DFT (r2SCAN) run on diamond-cubic germanium (Fd-3m, no. 227), Si_Ge, 1 of 54 replaced (remark: doubtful: it includes the strain energy of another functional's geometry) finished: substitution energy = 0.1 eV
DFT (LDA) run on MgPbSeTe (R3m, no. 160), Bi_Pb, 1 of 7 replaced (remark: doubtful: it includes the strain energy of another functional's geometry) finished: substitution energy = 1.1 eV
DFT (PBEsol) run on SnSi5Ge6 (Pm, no. 6), B_Si (site 4 of 5), 1 of 10 replaced (remark: doubtful: it includes the strain energy of another functional's geometry) finished: substitution energy = 0.9 eV
DFT (r2SCAN) run on MgZn2-type Os2Zr, Sc_Zr, 1 of 12 replaced finished: substitution energy = 0.0 eV
DFT (PBEsol) run on C54 TiSi2 (Fddd), Hf substituting for Ti, 1 in 12 finished: substitution energy = 0.4 eV
PET-OMAD-S (machine-learned potential) run on NiPdSi (P31m, no. 157), Sb_Si (next to 6 Ni and 3 Pd), 1 of 9 replaced finished: substitution energy = 2.1 eV
PBEsol+D3(BJ) run on SnGe2Si3N8 (Pm, no. 6), Al_Ge (site 1 of 2), 1 of 4 replaced (remark: doubtful: it includes the strain energy of another functional's geometry) finished: substitution energy = -0.9 eV
MACE-MPA-0 (machine-learned potential) run on AlGa2N3 (P3m1, no. 156), O_N (next to 4 Ga), +4.5% biaxial strain in the (0001) plane (cubic {111}), 1 in 12 substituted finished: substitution energy = -2.1 eV